wurtzite AlN in No. 186, substitutional Ge on the Al site complexed with a N vacancy ($\mathrm{Ge_{Al}}$–$\mathrm{V_{N}}$), charge -1, spin 1/2, about Cs symmetry, nucleus: N with 3 Al at 1.87 to 1.90 Å and 1 Ge at 2.01 Å, 4.37 Å from the atom with the most spin, mean of 2 alike by DD-PBE0 on HSE06 geometries (remark: this charge is never the stable one) → a$_{iso}$(¹⁴N) 10.8 MHz, nitrogen-14 anisotropic hyperfine parameter (A∥ − a)/2 1.14 MHz, ¹⁴N nuclear quadrupole coupling constant 1.30 MHz, site spin magnetisation (Voronoi-cell integration) 0.025 electrons
c-BN, substitutional Mg on the B site complexed with substitutional Si on the B site ($\mathrm{Mg_{B}}$–$\mathrm{Si_{B}}$), charge +1, spin 1/2, about Cs symmetry, nucleus: N with 4 B at 1.56 to 1.57 Å, 2.32 Å from the atom with the most spin by HSE06 hybrid DFT → a$_{iso}$(¹⁴N) 5.60 MHz, nitrogen-14 anisotropic hyperfine parameter (A∥ − a)/2 4.70 MHz, ¹⁴N nuclear quadrupole coupling constant 0.61 MHz, EFG asymmetry (V$_{xx}$ − V$_{yy}$)/V$_{zz}$ 0.08, site spin magnetisation (Voronoi-cell integration) 0.072 electrons, N$_s$↑ − N$_s$↓ in the atom's PAW sphere 0.003 electrons
wurtzite GaN, substitutional Li on the Ga site complexed with substitutional Mg on the Ga site ($\mathrm{Li_{Ga}}$–$\mathrm{Mg_{Ga}}$), charge -1, spin 1, about Cs symmetry, nucleus: N with 2 Ga at 1.92 Å, 1 Mg at 2.04 Å and 1 Li at 2.19 Å, with the most spin by r²SCAN on HSE06 geometries (remark: in a test radical the isotropic part was over 25% off the all-electron value) → a$_{iso}$(¹⁴N) 23.4 MHz, nitrogen-14 anisotropic hyperfine parameter (A∥ − a)/2 17.0 MHz
Si2N2O in Cmc21, Al on Si's site next to Al on Si's site, charge +1, spin 3/2, about C1 symmetry, nucleus: N with 1 Si at 1.74 Å and 2 Al at 1.86 to 1.88 Å, with the most spin by PBEsol on HSE06 geometries (remark: not a gapped ground state in this method) → a$_{iso}$(¹⁴N) 5.30 MHz, nitrogen-14 anisotropic hyperfine parameter (A∥ − a)/2 9.63 MHz, ¹⁴N nuclear quadrupole coupling constant 3.91 MHz, site spin magnetisation (Voronoi-cell integration) 0.692 electrons
beta-Si3N4 in P63/m, O on N's site next to Si on N's site, charge -1, spin 1/2, on the N site with 3 Si at a mean 1.74 Å and the N site with 3 Si at a mean 1.74 Å, about C1 symmetry, nucleus: N with 3 Si at 1.65 to 1.75 Å, 1.75 Å from the atom with the most spin by PBEsol on HSE06 geometries → a$_{iso}$(¹⁴N) 7.57 MHz, nitrogen-14 anisotropic hyperfine parameter (A∥ − a)/2 1.75 MHz, ¹⁴N nuclear quadrupole coupling constant -1.78 MHz, site spin magnetisation (Voronoi-cell integration) 0.039 electrons